crystal; symmetry; system; method; remark; substitution energy [eV]
Y2CdGe2; P4/mbm; Au substituting for Cd, 1 in 6; DFT (r2SCAN); doubtful: this method may have relaxed the cell to another structure than the given one; -0.2
Ga2Al5P7; R3m; Si substituting for P (site 5 of 7), 1 in 21; DFT (PBEsol); -; 2.6
AgPbAsS3; P21/c; Cl substituting for S (3-fold site), 1 in 12; DFT (PBEsol); -; -0.1
Zr2HfSe2Te4; P1; point defect I_{Te} (site 1 of 4), 1 of 16 replaced; r2SCAN+D3(BJ); -; -0.4
Sn6GaIn8; R-3; point defect Cd_{In} (13-fold site), 1 of 16 replaced; DFT (LDA); doubtful: it includes the strain energy of another functional's geometry; 0.1
CuPt6Fe; P4/mmm; point defect Ru_{Fe}, 1 of 4 replaced; DFT (r2SCAN); -; 1.3
Al8Au4CaSi; P4mm; point defect Ag_{Au} (site 4 of 4), 1 of 8 replaced; r2SCAN+SOC; doubtful: it includes the strain energy of another functional's geometry; 1.3
sudovikovite (platinum diselenide); -; point defect Bi_{Pt}, 1 of 9 replaced; rVV10; doubtful: it relaxed to a cell whose proportions differ from the given one's by over 8%; 1.2
AgZr2Se4; I41/amd; point defect W_{Zr}, 1 of 8 replaced; optB86b-vdW; doubtful: it includes the strain energy of another functional's geometry; 3.3
monoclinic silver carbonate; -; point defect Ni_{C}, 1 of 6 replaced; SOGGA11; doubtful: it includes the strain energy of another functional's geometry; 4.2
Pt3Al; P4/mbm; Sc substituting for Pt (site 3 of 3), 1 in 24; DFT (r2SCAN); doubtful: a label or description may not fit the structure that was computed; -2.3
Zn3Cd3Se5Te; Cm; point defect Al_{Cd} (site 2 of 3), 1 of 9 replaced; DFT (r2SCAN); doubtful; 0.7
Ti3Ni4Ge2Si2; C2/m; Au substituting for Ni, 1 in 12; DFT (PBEsol); -; 1.6
Y4Mg5Sr; P4/mmm; point defect Hf_{Y} (next to 8 Mg and 6 Y), 1 of 16 replaced; r2SCAN+SOC; doubtful: it includes the strain energy of another functional's geometry; 1.1
HfZr3Se6Te2; Cm; Br substituting for Se (site 4 of 6), 1 in 24; rVV10; -; -0.3
breyite (calcium metasilicate); -; point defect Sc_{Ca} (site 1 of 3), 1 of 6 replaced; SevenNet-0 (machine-learned potential); -; 0.3
stannite-type copper zinc germanium sulfide; -; point defect Fe_{Cu}, 1 of 10 replaced; DFT (LDA); doubtful: it includes the strain energy of another functional's geometry; 1.0
ZrHfSbAs; P63mc; point defect Ti_{Zr}, 1 of 8 replaced; mBEEF; doubtful: it includes the strain energy of another functional's geometry; 0.7
LiNbO3-type zinc metastannate; R3c; point defect Be_{Zn}, 1 of 8 replaced; DFT (r2SCAN); -; -1.6
B2 AuSc; -; point defect Cd_{Sc}, 1 of 16 replaced; r2SCAN-L; doubtful: it includes the strain energy of another functional's geometry; 0.6
ScRbTe2; R-3m; point defect Bi_{Te}, 1 of 14 replaced; optPBE-vdW; doubtful: the k-mesh, or the interpolation on it, may be too coarse; 2.2
AlGa5InSb7; Cm; point defect Se_{Sb} (site 4 of 7), 1 of 21 replaced; DFT (r2SCAN); doubtful; 0.0
GaNiZr; P-62m; point defect Nb_{Zr}, 1 of 9 replaced; hybrid DFT (HSE06); -; 1.0
TaNbSi2P2; P4mm; As substituting for P (next to 4 Nb, 4 P and 1 Ta), 1 in 16; PET-MAD-S 1.6 (machine-learned potential); -; 0.4